First-principles data

an extra F atom in amorphous Ti37Al27C36 (mean over cells, at the most stable site) was studied in DFT (r2SCAN) (remark: a most stable site has a host atom moved to another place, and a lower one may have been missed; a learned potential made the glass), where its distance from F to the nearest host atom equals 1.88 Å and its coordination number of F equals 3.

one additional F atom incorporated in an amorphous TiSi matrix (mean over cells, at the highest saddle of the easiest endless path) was studied in DFT (r2SCAN) (remark: a learned potential made the glass), where its distance from F to the nearest host atom equals 2.00 Å and its coordination number of F equals 3.7.